Simulation summary

Q: What does GGA-PBEsol give for Mg at the Σ27 (115)[1-10] symmetric tilt grain boundary in fcc Cu (1.0 solute atoms per nm²) (remark: the same calculation in r2SCAN missed its lab check; may depend on the cell's size)?
A: The min. E_seg, E(most stable segregation site) − E(most stable site in bulk Cu) is -0.52 eV.